With DFT-HSE06, we obtain for the (100) surface of AgIn2PSe2 [I-4m2] (8.4 Å film) an electron affinity of 4.41 eV. With mBEEF, we obtain for the (010) facet of ordered Cd0.2Hg0.4Zn0.4Te [No. 160] (6.7 Å film) an electron affinity of 4.10 eV. With rev-vdW-DF2, we obtain for a sheet of ordered Sb2Se0.5Te2.5 [No. 10] (1 layer) an electron affinity of 4.54 eV. Calculations on the (001) facet of Br2 Cl2 Cu1 Rb2 [No. 64] (3.6 Å film) with DFT-HSE06 yield an electron affinity of 4.15 eV. Calculations on a sheet of Mo3 S5 Te1 with DFT-HSE06 (remark: doubtful) yield an electron affinity of 3.50 eV. With HSE12, we obtain for the (100) facet of stannite Cu2HgSiTe4 (9.1 Å film) an electron affinity of 4.70 eV. Calculations on the (11-20) facet of ordered MgSe0.25Te0.75 [No. 160] (8.9 Å film) with DFT-HSE06 yield an electron affinity of 3.07 eV. Calculations on the (11-20) facet of Bi1 O6 Sc1 Sr2 [No. 148] (11.6 Å film) with DFT-PBEsol yield an electron affinity of 4.72 eV. With HISS+SOC, we obtain for the (110) facet of ordered NaBr0.2I0.8 [No. 139] (12.7 Å film) an electron affinity of 1.84 eV. Calculations on the (100) facet of Cl4 Cr1 Rb2 [No. 139] (9.9 Å film) with DFT-HSE06 (remark: doubtful) yield an electron affinity of 2.92 eV. Calculations on a sheet of P1 S2 Se1 Zn1 [No. 12] (1 layer) with r2SCAN+D4 yield an electron affinity of 3.68 eV. Calculations on the (11-20) facet of Fe3 Sb2 Ti2 [No. 160] (6.3 Å film) with DFT-r2SCAN yield an electron affinity of 4.19 eV. With DFT-PBEsol, we obtain for the (001) facet of I2 In1 [No. 52] (16.6 Å film) an electron affinity of 4.37 eV. With DFT-r2SCAN, we obtain for a sheet of Br3 Ca1 Tl1 [No. 11] (1 layer) an electron affinity of 2.41 eV. Calculations on the (110) surface of Si2CGe [Fmm2] (6.5 Å film) with DFT-r2SCAN yield an electron affinity of 4.66 eV. With DFT-PBEsol, we obtain for the (11-20) facet of Na2 O6 Te1 Zr1 [No. 148] (5.5 Å film) an electron affinity of 3.63 eV. Calculations on a sheet of F12 Ni1 Ta2 [No. 2] (2 layers) with rVV10 yield an electron affinity of 6.26 eV. With N12, we obtain for a sheet of Se2 Te1 an electron affinity of 3.51 eV. With DFT-HSE06, we obtain for the (100) facet of Cr1 Cu1 O3 S1 Sr2 [No. 129] (5.8 Å film) an electron affinity of 2.01 eV. With HSE03, we obtain for the (001) surface of HfSn2SiO8 [Immm] (10.0 Å film) an electron affinity of 4.82 eV. Calculations on a sheet of RhTeBr [P21/m] (2 layers) with r2SCAN+D3(BJ) yield an electron affinity of 5.57 eV. With DFT-r2SCAN, we obtain for the (100) facet of Cs1 S3 V1 [No. 2] (10.3 Å film) (remark: doubtful) an electron affinity of 4.15 eV. With DFT-r2SCAN, we obtain for the (11-20) facet of As1 Ba1 O6 V1 [No. 149] (10.0 Å film) (remark: doubtful: the cell isn't fully relaxed) an electron affinity of 5.09 eV. With mBEEF, we obtain for the (100) facet of C3 Mg2 [No. 12] (9.3 Å film) an electron affinity of 3.09 eV.